DFT results

indium gallium zinc oxide [R3m, no. 160], As dopant on an In site (AsIn), ordered host, 1×10²⁰ defects per cm³ in charge state +2, excluding free-carrier scattering by PBEsol (partly with r2SCAN force constants) + T-matrix and Boltzmann transport (remark: the same calculation in r2SCAN missed its lab check on dopants that give free carriers; the real, disordered material conducts heat much less well) => mean rate of pure mass-difference scattering of phonons by defects at 3 THz 9.9 ns⁻¹